Simulation summary

PBE predicts that Ba2InBi [Amm2] has a formation energy per atom of -0.67 eV atom⁻¹.
PBE predicts that the point defect V(Sn)^{0} (site 5 of 5) in NaSn2 [No. 12] (24-atom supercell, Na-rich conditions) (remark: doubtful: it includes the strain energy of another functional's geometry) has a formation energy of 0.74 eV.
PBE predicts that ordered Ga0.5Al0.5Sb(010) surface [No. 8] (film thickness 5.6 Å) (remark: doubtful) has an average DOS within approximately ±0.2 eV of the Fermi level of 0.373 states/eV per atom.
PBEsol predicts that Pt2SSe2Te [No. 8] has an average DOS within approximately ±0.2 eV of the Fermi level of 0.264 states/eV per atom.
RPBE gives a (100)-oriented film of WP (~8 Å thick, outermost P replaced by Bi) an average DOS within approximately ±0.2 eV of the Fermi level of 0.528 states/eV per atom.
MS2 gives HfGeSi4N8 [No. 6] (remark: doubtful) a hole eff. mass (directional harmonic avg.) of 1.345 m₀.
PBE gives Cd4MgZnSe2Te4 [No. 156] a hole eff. mass (directional harmonic avg.) of 0.217 m₀.
PBE predicts that the point defect V(S)^{0} in Ga2S2Te [No. 109] (cell size N_atoms = 30) has an average outward relaxation of the first-neighbor shell around the defect of 0.048 Å and a greatest distance moved by any host atom of 1.023 Å.